According to r²SCAN, H interstitial near the GeO2–Ge(001) interface (3.7 Å inside a-GeO2 from interface 1, O coordination number 1 (q = +1) and 1 (q = -1)) (remark: one site in one model; shallow levels aren't counted) has a stable charge state throughout the Ge band gap of 1 e.
At the HISS level, a trivalent germanium center (three Ge-Ge back bonds) plus added fluorine near the (001) Ge/SiO2 boundary (0.7 Å from interface 1 on the Ge side) (remark: one site in one model; shallow levels aren't counted; a lower structure may be missing) shows a stable charge state throughout the Ge band gap of 0.00 e.